First-principles data

At the DFT (PBEsol) level, Zn3CdAs4O14 [P1] (remark: doubtful: the cell and its end members may not have kept one structure) shows a mixing enthalpy with respect to C2/c Zn2As2O7 and C2/c Cd2As2O7 of 2.350 meV per atom.
At the MACE-MPA-0 (machine-learned potential) level, ZnCd3As4O14 [C2] (remark: doubtful: the cell and its end members may not have kept one structure) shows a mixing enthalpy with respect to C2/c Zn2As2O7 and C2/c Cd2As2O7 of 3.353 meV per atom.